crystal; symmetry; system; theory; remark; result; observed
MnFe3PdNi; Pm; Au substituting for Pd, 1 in 6; r2SCAN+rVV10; doubtful: a reported test of magnetic order or of stability may not show what is said of it; "total magnetization of the cell 81.43 μ_B; maximum spin magnetic moment on a single atom 3.660 μ_B"; -
ordered Hf0.75Ti0.25C; Pmmm; neutral vacant hafnium site (site 2 of 2), 32-atom cell; r2SCAN; -; mean density of states in a window of roughly ±0.4 eV centred on E_F 0.230 states/eV per atom; -
Bi2PbSnO6 (bismuth lead tin oxide); R3; -; PBEsol; -; volume per atom 16 A^3/atom; -
NaP4N7; C2/c; tin at the phosphorus position (site 1 of 2), 1 in 16; DSH; -; "calculated gap between the highest occupied and lowest unoccupied levels 3.600 eV; total magnetization of the cell 1 μ_B; maximum spin magnetic moment on a single atom 0.535 μ_B"; -
V4NiGa intermetallic; Cmmm; -; LDA; -; mean density of states in a window of roughly ±0.2 eV centred on E_F 0.746 states/eV per atom; -
TaPd5Zn4 intermetallic; P4/mmm; neutral vacant tantalum site, 40-atom cell; HISS; -; mean density of states in a window of roughly ±0.4 eV centred on E_F 0.257 states/eV per atom; -
C54 TiSi2; Fddd; (110) surface, 8.2 Å film; r2SCAN; -; E_vac − E_F 4.0 eV; TiSi2 (Fddd): work function 4 eV
ErPd2Sn; -; (110) film, about 9 Å thick, with La for the outermost Er; PBEsol; -; E_vac − E_F 2.8 eV; -
NpOSe(100) slab; P4/nmm; 3.8 Å film; PBEsol+SOC; -; magnetic moment per atom 0.9 μB/atom; -
Hf3Zr3CN5; Pmm2; oxygen at the nitrogen position (site 3 of 5), 1 in 10; HISS; -; mean density of states in a window of roughly ±0.4 eV centred on E_F 0.224 states/eV per atom; -
ordered Bi2S1.5Se1.5; Pmc21; -; r2SCAN; -; volume per atom 28 A^3/atom; -
CsSrBi intermetallic; P4/nmm; indium at the strontium position, 1 in 8; HSE06; -; maximum spin magnetic moment on a single atom 0.074 μ_B; -
Ca2MoN3 (calcium molybdenum nitride); P-1; -; r2SCAN; -; average electron effective mass 0.94 m_e; -
MgZr6Bi2 intermetallic; P-62m; (10-10) slab, 20.2 Å film; r2SCAN+SOC; -; mean density of states in a window of roughly ±0.2 eV centred on E_F 0.835 states/eV per atom; -
In2GaAs2Sb; Pm; hafnium at the indium position (site 1 of 4), 12.5% Hf; SOGGA; -; calculated gap between the highest occupied and lowest unoccupied levels 0.000 eV; -
zinc metasilicate; Ibam; nickel at the silicon position, 1 in 8; PBEsol; -; "cell length a 9.378 angstrom; cell parameter along the b axis 10.91 angstrom; lattice parameter c 5.512 angstrom; average nearest-neighbor distance at the 4-coordinate dopant site 1.790 angstrom; per-atom volume change ΔV/V_0 0.645 %"; -